Simulation summary

At the PBE level, Sc substituting for Ti in HfTiO4 [Pmn21] (1 in 4) (remark: doubtful: it includes the strain energy of another functional's geometry) shows a substitution energy of 1.98 eV.

According to PBE, a (11-20)-oriented film of Bi (thickness of about 12 Å, with substitution of the outermost Bi by Sb) has a mean distance to the nearest neighbour of 2.923 Å, a height between the outermost atoms of 8.608 Å and a distance from a replaced site to the nearest atom of the rest of the film of 3.088 Å.

At the PBEsol level, the (10-10) surface of AuCuSn2 [P-3m1] (7.3 Å film) shows a mean distance to the nearest neighbour of 2.629 Å, a distance between the film's outermost nuclei of 5.600 Å and a shortest distance between two atoms of 2.616 Å.

According to r2SCAN, a neutral Ti-site vacancy in TaTiSi4 [P2_1/m] (supercell of 24 atoms) has a density of states within about 0.4 eV of the Fermi level of 0.277 states/eV per atom.

According to MACE-MPA-0 (machine-learned potential), the (110) surface of NiVSi [F-43m] (d_slab = 3.9 Å) has a surface energy of 1.82 J/m2.

According to LDA, a two-dimensional (2D) nanosheet of SnGeS2 [Pmc2_1] (1 ML) (remark: doubtful) has an ionization potential of 4.50 eV.

According to PBE, the (001) surface of AlScO3 [C2/m] (d_slab = 11.5 Å) has a mean distance to the nearest neighbour of 1.826 Å, a distance between the film's outermost nuclei of 10.35 Å and a shortest distance between two atoms of 1.751 Å.

At the PBEsol level, As substituting for Ge (site 3 of 4) in SnSi3Ge4 [P3m1] (1 in 16) shows a substitution energy of 0.45 eV.

According to PBE, NiCoGeSi [P2_1] has a formation energy of -0.33 eV/atom.

At the PBEsol level, normal spinel SnMg2O4 shows a density of 4.861 g/cm³, a mean distance to the nearest neighbour of 2.003 Å, a lattice constant a of 8.582 Å and a mean distance from Sn to its 4 nearest neighbours of 1.971 Å. When SnMg2O4 (Fd-3m) is measured, the density is 4.74 g/cm³ and a = 8.6 Å (H1_1 (spinel type), diffraction).

According to WC, P on the C site in Ti5C2N3 [C2/m] (1-in-6 replacement) has a density of states within about 0.4 eV of the Fermi level of 0.351 states/eV per atom.

According to PET-OMat-S (machine-learned potential), Sn2TlCs3Cl12 [P-4m2] has a highest zone-centre vibration of the computed cell of 288.1 cm⁻¹ and an energy of mixing from Tl2SnCl6 and Cs2SnCl6 in the Fm-3m structure of 2.606 meV/atom.

According to LDA, a neutral Sn antisite on the Ge site in SnGe2SiO8 [C2/m] (supercell of 36 atoms) has a mean outward shift of the defect site's first shell of neighbours of 0.115 Å and a largest shift of a host atom of 0.139 Å.

At the revTPSS level, neutral H at an interstitial site in Mo4SSe7 [Pm] (24-atom host supercell, chemical potentials taken from the elemental phases) (remark: doubtful: it includes the strain energy of another functional's geometry) shows a formation energy of 1.18 eV.

According to PBE, Ga5N2P2As [R3m] (remark: doubtful: it includes the strain energy of another functional's geometry) has a formation energy of -0.14 eV/atom.

At the PBE level, the (11-20) surface of Pb2CGe [R3m] (d_slab = 6.2 Å) shows a surface energy of -0.29 J/m2.

At the GLLB-SC level, a two-dimensional (2D) nanosheet of BN [Fmm2] (5L) (remark: doubtful) shows an electron effective mass of 0.55 m_e.

According to PBEsol, neutral O at an interstitial site in ZrN [P6_3/mmc] (36-atom cell, Zr-rich growth conditions) has a formation energy of -0.59 eV.

At the HSE06@PBE level, the (001) surface of cotunnite PbF2 (d_slab = 3.9 Å) shows a calculated band gap of 5.68 eV. Experiment gives bulk PbF2 (cubic, Fm-3m) a band gap of 5.0 eV.

At the PBEsol level, the (11-20) surface of Al2InSrSb [P3m1] (d_slab = 6.8 Å) (remark: doubtful) shows a density of states within about 0.2 eV of the Fermi level of 0.481 states/eV per atom.

At the PBE level, Si on the N site (next to 3 In and 3 Sc) in InSc2N3 [P-3m1] (1-in-12 replacement) shows a calculated gap between filled and empty levels of 0.000 eV.

At the PBE level, C on the N site in Al2GaInN4 [P-42m] (1-in-16 replacement) (remark: doubtful) shows a calculated gap between filled and empty levels of 0.346 eV.

According to PBEsol, the (001) surface of beta-tin Si [I41/amd] (9.8 Å film) has a calculated band gap of 0.00 eV. Experimentally, bulk Si (diamond, Fd-3m) has a band gap of 1.14 eV.

At the r2SCAN+rVV10 level, W2MoO9 [Cmmm] (remark: doubtful: the cell and its end members may not have kept one structure) shows an energy of mixing from WO3 and MoO3 in the P6/mmm structure of 0.972 meV/atom.